tetragonal Ta2MgCaN4 (#119) (-2.25% (001) biaxial strain, out-of-plane dimension fixed) was studied in PET-OMat-S (machine-learned potential), where its E_strain equals 23.38 meV atom⁻¹ and its average in-plane normal stress (+ tensile, − compressive) equals -15.93 GPa.